Computed values

formula, symmetry, theory, remark, mixing enthalpy with respect to Pmmn CaZnO2 and Pmmn CaZnS2 [meV per atom]
CaZnSO, Pmm2, optB88-vdW+U, doubtful: it includes the strain energy of another functional's geometry, 210.3